compound & symmetry & system & functional & remark & interaction energy of the pair (negative for attraction) [eV] \\
\hline
triclinic Pb$_2$Y$_{12}$As$_7$Sb$_7$ & P$\bar{1}$, No. 2 & near configuration & OFR2 & doubtful: it includes the strain energy of another functional's geometry & -0.059 \\
orthorhombic Ir$_7$CdV$_8$ & Fmmm, No. 69 & near configuration & r2SCAN+SOC & doubtful: it includes the strain energy of another functional's geometry & 0.057 \\
monoclinic W$_2$Ir$_2$PO$_9$ & Cm, No. 8 & two solute atoms far from each other & optB88-vdW & doubtful: it includes the strain energy of another functional's geometry & 0.741 \\
monoclinic Al$_5$In$_6$GeP$_{10}$Sb$_2$ & Cm, No. 8 & near configuration & PBEsol & doubtful: the reference from which the result counts may be unsound & 0.136 \\